Computed values

Compound; Space group; Case; Functional; Remark; Result
B-Nb2O5; C2/c; S on O's site, on the 8f site with 2 Nb neighbours at a mean 1.94 Å; DFT-r2SCAN; -; "distance from the S atom to its nearest neighbour, O (charge +6) 1.48 Å; displacement of the S atom from the lattice site (charge +6) 1.63 Å; distance from the S atom to its nearest neighbour, O (charge +4) 1.56 Å; displacement of the S atom from the lattice site (charge +4) 1.54 Å; distance from the S atom to its nearest neighbour, Nb (charge 0) 2.19 Å; displacement of the S atom from the lattice site (charge 0) 0.42 Å"
anatase TiO2; I41/amd; sulfur incorporated on the oxygen sublattice (SO); DFT-HSE06; this charge state isn't settled; "distance from the S atom to its nearest neighbour, O (charge +6) 1.54 Å; displacement of the S atom from the lattice site (charge +6) 2.02 Å; distance from the S atom to its nearest neighbour, Ti (charge 0) 2.27 Å; displacement of the S atom from the lattice site (charge 0) 0.67 Å"
α-Ga2O3; R-3c; sulfur incorporated on the oxygen sublattice (SO); DD-RSH-CAM; this charge state isn't settled; "distance from the S atom to its nearest neighbour, O (charge +6) 1.51 Å; displacement of the S atom from the lattice site (charge +6) 1.41 Å; distance from the S atom to its nearest neighbour, O (charge +5) 1.51 Å; displacement of the S atom from the lattice site (charge +5) 1.51 Å; distance from the S atom to its nearest neighbour, Ga (charge 0) 2.17 Å; displacement of the S atom from the lattice site (charge 0) 0.10 Å"
B-Ta2O5; -; sulfur incorporated on the oxygen sublattice (SO), site 4e (2 × Ta, mean bond length 1.91 Å); DFT-r2SCAN; -; "distance from the S atom to its nearest neighbour, O (charge +6) 1.54 Å; displacement of the S atom from the lattice site (charge +6) 2.02 Å; distance from the S atom to its nearest neighbour, Ta (charge 0) 2.32 Å; displacement of the S atom from the lattice site (charge 0) 0.54 Å"
cubic Sc2O3; -; sulfur incorporated on the oxygen sublattice (SO); DFT-r2SCAN; -; "distance from the S atom to its nearest neighbour, O (charge +6) 1.50 Å; displacement of the S atom from the lattice site (charge +6) 1.77 Å; distance from the S atom to its nearest neighbour, O (charge +4) 1.61 Å; displacement of the S atom from the lattice site (charge +4) 1.82 Å; distance from the S atom to its nearest neighbour, O (charge +2) 1.69 Å; displacement of the S atom from the lattice site (charge +2) 0.78 Å"
wurtzite ZnO; -; sulfur incorporated on the oxygen sublattice (SO); DD-RSH-CAM; this charge state isn't settled; "distance from the S atom to its nearest neighbour, O (charge +2) 1.68 Å; displacement of the S atom from the lattice site (charge +2) 0.48 Å; distance from the S atom to its nearest neighbour, Zn (charge 0) 2.24 Å; displacement of the S atom from the lattice site (charge 0) 0.04 Å"
ferroelectric orthorhombic ZrO2; -; sulfur incorporated on the oxygen sublattice (SO), Wyckoff 4a site, coordinated by 3 Zr and 1 O, mean neighbour distance 2.23 Å; DFT-HSE06; this charge state isn't settled; "distance from the S atom to its nearest neighbour, O (charge +4) 1.57 Å; displacement of the S atom from the lattice site (charge +4) 1.22 Å; distance from the S atom to its nearest neighbour, O (charge +2) 1.67 Å; displacement of the S atom from the lattice site (charge +2) 0.26 Å; distance from the S atom to its nearest neighbour, Zr (charge 0) 2.36 Å; displacement of the S atom from the lattice site (charge 0) 0.45 Å"
ZnInGaO4; R3m; sulfur incorporated on the oxygen sublattice (SO), Wyckoff 3a site, coordinated by 1 Ga and 3 Zn, mean neighbour distance 1.98 Å; DFT-r2SCAN; -; "distance from the S atom to its nearest neighbour, O (charge +6) 1.53 Å; displacement of the S atom from the lattice site (charge +6) 1.87 Å; distance from the S atom to its nearest neighbour, Zn (charge 0) 2.23 Å; displacement of the S atom from the lattice site (charge 0) 0.21 Å"